Calculated properties

Within r2SCAN, an In atom (bonded to 6 O; to 5 O without the defect; 2.68 Å from the defect) (the higher in shift of 2 such) at interstitial H (charge -1; as a hydroxyl; nearest metals Zn at 2.6 Å, Zn at 2.6 Å, In at 2.7 Å, In at 2.7 Å and Zn at 3.0 Å) in amorphous In-Zn mixed oxide with a molar In-to-Zn ratio of 1:1 (remark: not checked against measurements; a learned potential made the glass; it may ionize in a larger cell; metals trap two of the electrons, and in HSE06 such forms are almost never as stable as charge +1; includes a lasting rearrangement of the glass; without the cell's charged background, about 0.2 eV higher per unit of positive charge; with the core hole its sign may differ) is found to have an initial-state indium 1s core-electron binding energy minus its mean value in the film without defects of 0.51 eV and a defect-induced initial-state shift in the In 1s binding energy of the same atom of 0.04 eV.
The band of the wag of SiH2 bonded to Ge and Si (mixed with the twist of SiH2 bonded to Ge and Si; one mode per cell) at the reacting site after the step Si2H6(g) → Si2H5* + H* (at the two atoms of one dimer (bare Si and bare Ge)) on clean Si(001)-(2×1) surface (simulation cell of 2.4 nm²) was studied in PBEsol (remark: not checked against measurements; the product may have lower forms), where its IR intensity per cell with the field normal to the surface equals 1.8 km/mol.
C on S's site next to C on S's site in 2H-MoS2 (P63/mmc) (2H polytype, at the measured lattice, charge -1, D3h symmetry) was studied in PBEsol, where its carbon–carbon bond distance in the defect centre equals 1.666 Å.
An ordered monolayer of the alkyne C8H6 (R-C≡CH → RCC* + ½ H2, R = phenyl) on clean copper (100) surface was studied in BEEF-vdW on rev-vdW-DF2 geometries (remark: this kind of calculation missed its lab check), where its packing density with the lowest energy per molecule among 3.94, 4.51 and 5.26 equals 3.94 molecules/nm².
Within r2SCAN, a nearest-neighbor O$_{P}$–P$_{In}$ pair in InP (charge +1, C3v symmetry, local vibrational mode: the 7th highest of 7 found about its light atoms, 2-fold degenerate, in a phonon gap) (remark: its lab check passed, but had no case like this; further local modes may be missing) is found to have a harmonic wavenumber ν̃ of 186 1/cm.
Within r2SCAN, vacancy-mediated migration of Fe in TiSi$_{2}$ (Cmcm, No. 63) (on the Ti site, paired with a V_Ti, axes a < c < b, rich limits from the pure elements or spontaneous vacancy formation, competing phases ignored) (remark: this method missed its lab check; an upper bound; diffusion in real samples may be far faster) is found to have an activation energy for diffusion including vacancy formation in the titanium-rich limit of 6.85 eV and an activation energy for diffusion including vacancy formation in the silicon-rich limit of 5.44 eV.
Within r2SCAN+rVV10, the band of the Si-O stretch of O bonded to Hf and Si (one mode per cell) at the reacting site after the step O-H* + Si2Cl6 → O-Si(SiCl3)Cl2* + HCl (SiCl3 = trichlorosilyl) on OH-covered monoclinic HfO$_{2}$($\bar{1}$11) (2.3 terminal OH nm⁻², 2.3 bridging OH nm⁻²) (simulation cell of 1.3 nm²) (remark: not checked against measurements; the product may have lower forms) is found to have an IR intensity per cell with the field normal to the surface of 78 km/mol.
An O atom (neighbours In at 2.06 Å (which has 6 O), In at 2.09 Å (6 O), In at 2.16 Å (6 O); 3.84 Å from the defect) at an O vacancy holding one H (charge -1; as H on metal; the missing O was bonded to 1 In and 3 Zn; nearest metals In at 1.6 Å, Zn at 2.0 Å, Zn at 2.0 Å, Zn at 2.2 Å and Zn at 3.1 Å) in amorphous multicomponent oxide with In, Ga and Zn cations in a mole ratio of 2:1:3 was studied in r2SCAN ΔSCF (remark: not checked against measurements; a learned potential made the glass; it may ionize in a larger cell; metals trap two of the electrons, and in HSE06 such forms are almost never as stable as charge +1; without the cell's charged background, about 0.2 eV higher per unit of positive charge), where its ΔBE(O 1s) relative to the O mean in the defect-free film equals -0.96 eV.
Mo diffusion in bulk hcp Ru was studied in r2SCAN (remark: this method missed its lab check), where its migration barrier of the Mo_Ru–V_Ru complex equals 2.45 eV.
A nearest-neighbor Be$_{Si}$–Ge$_{Si}$ pair in 4H-SiC (4H polytype, charge -1, spin 1/2, on the hexagonal site of Si and the hexagonal site of Si, about C1 symmetry, nucleus: C with 4 Si at 1.89 to 1.90 Å, 2.96 Å from the atom with the most spin) was studied in HSE06, where its smallest-magnitude principal value of the ¹³C hyperfine tensor equals 4.35 MHz, its ¹³C hyperfine principal value A$_{2}$ (intermediate in magnitude) equals 4.51 MHz, its ¹³C hyperfine principal value A$_{zz}$ (largest in magnitude) equals 27.3 MHz and its part of the ¹³C hyperfine constant a$_{iso}$ due to core-electron spin polarization equals -8.44 MHz.
Within HSE06 ΔSCF on r2SCAN+rVV10 geometries, a surface O atom (bonded to H and Al, and to Hf of the adsorbate; accepting an H bond from N, donating an H bond to O; level with the adsorbate-free surface's top heavy atom) beside reacted Hf(NMe2)4 (split into C6H18HfN3 (on O) and C2H7N (with H from the slab, with no bond to the surface)) on (10$\bar{1}$0)-oriented AlN whose outermost Al atoms each carry one OH and whose outermost N atoms each carry one H (coverage 1.08 × 10¹⁴ cm⁻²) (remark: its lab check passed, but had no case like this; the surface is metastable, as it has a lower form; other products may be lower) is found to have an E$_{B}$(O 1s) (adsorbate-free surface E$_{vac}$ = 0, calibrated to one experimental line) of 536.56 eV.
Cl-segregated Ru(0001)/TaN(0001) coincidence interface, with TaN in the WC prototype and N-terminated (most open Ru site, solute density 1/1.01 nm⁻², coincidence cell 16:13, twist 13.9°, ε(TaN) = 2.2%, 2.2%) was studied in r2SCAN (remark: not checked against measurements; an idealized interface, with no sites tried inside the TaN), where its segregation energy ΔE$_{seg}$ from a bulk Ru substitutional site (negative if bound) equals -0.16 eV.
Ta on Hf's site next to interstitial H in HfZrO4 (Pc) (polar orthorhombic phase, Hf and Zr in alternate (001) planes, charge -2, atom: Ta with 1 H at 1.79 Å and 6 O at 2.07 to 2.27 Å, part of the defect) was studied in PBEsol ΔSCF on r2SCAN geometries (remark: such values missed their lab check, which had only other elements; the frozen core may make Ta's shifts 10 to 20% too large), where its ΔE$_{B}$(Ta 4f) relative to Ta_Hf (q = +1) equals -2.29 eV.
A nearest-neighbor B$_{C}$–Mg$_{C}$ pair in cubic diamond (C) (charge +1, spin 1, about C3v symmetry, nucleus: C with 4 C at 1.53 to 1.54 Å, 2.35 Å from the atom with the most spin, mean of 6 alike) was studied in PBEsol on HSE06 geometries, where its A$_{iso}$(¹³C) equals 9.64 MHz, its dipolar part of the ¹³C hyperfine interaction, (A∥ − A$_{iso}$)/2 equals 2.42 MHz and its N↑ − N↓ in the atom's Voronoi cell equals 0.035 electrons.
Within LAK + Landauer transport, the Cu-doped Σ5 (001) twist grain boundary of bcc Mo (occupying Mo lattice sites, 1.01 solutes per nm²) (remark: the same calculation in r2SCAN missed its lab check on pure metals' clean boundaries; may not be converged) is found to have a segregation-induced change in GB specific resistance of 0.020 fΩ m², a specific resistance of 1.20 fΩ m², a mean electron reflectance of 59.0 % and a Landauer conductance per unit area of 0.4900 ×10¹⁵ S/m².
The point defect Co$_{Al}$ in corundum (Al$_{2}$O$_{3}$) (spin-polarized, total moment 1 μB at charge state +1 and 0 μB at charge state 0) was studied in HISS (remark: such values missed their lab check), where its photon energy of vertical emission on electron capture at charge +1, if radiative equals 7.15 eV, its vertical defect-to-conduction-band transition energy, initial charge 0 equals 9.08 eV, its vertical emission energy for radiative hole capture at charge state 0 equals 0.37 eV and its vertical optical ionization energy, hole to the valence band, initial charge state +1 equals 2.30 eV.
the O-site F dopant in low-density a-InGaZnO$_{4}$ (5.24 g/cc) (O site originally coordinated by two Ga at 1.86 and 1.90 Å and two Zn at 2.03 and 2.27 Å) was studied in DD-PBE0 (remark: a learned potential made the glass; not checked against measurements; one site in one model; includes a lasting rearrangement of the glass), where its Fermi level, counted upwards from the conduction band minimum, at which the ion takes two electrons and parts into a neutral O vacancy and a distant ion (charge +1) equals 0.10 eV.
Within HSE06, a nearest-neighbor Mg$_{Zr}$–H$_{i}$ pair in monoclinic ZrO$_{2}$ (P2$_{1}$/c, No. 14) (charge 0, spin 1/2, about C1 symmetry, nucleus: O with 1 H at 1.74 Å, 2 Zr at 2.07 to 2.12 Å and 1 Mg at 2.11 Å, 2.7 Å from the atom with the most spin) (remark: this charge is never the stable one) is found to have an isotropic part of the ¹⁷O hyperfine tensor of -8.09 MHz, a uniaxial hyperfine constant b of the oxygen-17 nucleus (A∥ = a + 2b) of -5.95 MHz, a C$_{Q}$(¹⁷O) of 0.95 MHz, an EFG asymmetry parameter η of 0.70, a N↑ − N↓ in the atom's Voronoi cell of 0.033 electrons and an integrated s spin density inside the atomic PAW sphere of 0.001 electrons.
A nearest-neighbor Cd$_{Ga}$–In$_{Ga}$ pair in GaN (charge 0, spin 1/2, about Cs symmetry, nucleus: N with 2 Ga at 1.89 Å, 1 In at 2.11 Å and 1 Cd at 2.14 Å, 3.39 Å from the atom with the most spin) was studied in HSE06, where its l = 1 component of the spin population in the atom's PAW sphere equals 0.103 electrons.
the displacement of H$_{2}$O from [Rh(NH$_{3}$)$_{3}$(H$_{2}$O)$_{3}$]³⁺ by NH$_{3}$ to form [Rh(NH$_{3}$)$_{4}$(H$_{2}$O)$_{2}$]³⁺ in aqueous solution was studied in r2SCAN-D4/SMD//B3LYP-D4 with no outer waters (remark: the same calculation in ωB97M-V/SMD missed its lab check; the method's mean absolute error on like measurements is 10.1 log units), where its log10 of the stability constant at 25 °C equals 11.3.
Within DD-PBE0 on HSE06 geometries, Cd on Ga's site next to interstitial H in zinc-blende GaP (F-43m) (charge -1, spin 1/2, about C3v symmetry, nucleus: P with 1 H at 1.51 Å, 3 Ga at 2.35 to 2.36 Å and 1 Cd at 2.68 Å, 1.51 Å from the atom with the most spin) (remark: this charge is never the stable one; the isotropic part lacks core polarization) is found to have an isotropic component of the phosphorus-31 hyperfine tensor of -49.6 MHz and a ³¹P dipolar HFC A$_{dip}$ (A∥ = A$_{iso}$ + 2A_dip) of 11.4 MHz.
the cleavage of the Si–Ge bond by aqueous OH⁻ in the SiH$_{2}$(GeH$_{3}$)-GeH$_{3}$ cluster model of SiGe (plus 2 explicit H2O, etchant conc. 1 M, proceeding associatively) was studied in ωB97M-V/SMD//B3LYP-D4 (remark: this method missed its lab check), where its Gibbs energy change ΔG for forming the prereaction complex from the separated reactants at 25 °C equals 28.0 kJ mol⁻¹, its Gibbs free energy of the first transition state (Si-O bond formation) relative to the separated reactants at 25 °C equals 41.3 kJ mol⁻¹, its relative Gibbs energy of intermediate 1 (adduct, 25 °C, separated reactants = 0) equals 9.8 kJ mol⁻¹, its Gibbs free energy of TS2 (Si–Ge bond cleavage) relative to the separated reactants at 25 °C equals 31.8 kJ mol⁻¹, its relative Gibbs energy ΔG of INT2 (bond cleaved, incoming group bound to the central atom, 25 °C, separated reactants as zero) equals -2.5 kJ mol⁻¹ and its Gibbs free energy change at 25 °C from the isolated reactants to the third transition state (transfer of hydrogen) equals 9.5 kJ mol⁻¹.
Within r2SCAN+rVV10//rev-vdW-DF2, the conversion of surface-bound CH$_{3}$OH to surface-bound CH$_{3}$O and one H adatom on Ir(111) with acac preadsorbed at an areal density of 1.9 nm⁻² (1.61 nm² cell, acac: acetylacetonate) (remark: not checked against measurements) is found to have a reaction energy for separately adsorbed reactants and products of 0.13 eV.
Within PBE0-D3(BJ) on r2SCAN+rVV10 geometries, one Ne atom in SnO$_{2}$ in the amorphous state (at one cell's bottleneck, in a ring of 4 Sn and 4 O atoms, centred 1.66 Å from the nearest atom of the undisturbed glass, closest contact Ne to O 2.08 Å) (remark: not checked against measurements; a learned potential made the glass; bonds of the glass change) is found to have a permeation activation energy E$_{P}$ (maximum along the most favorable pathway through the glass, measured from the free gas) of 2.82 eV and a migration energy E$_{m}$ (deepest site to the peak of the lowest-barrier path across the glass) of 2.22 eV.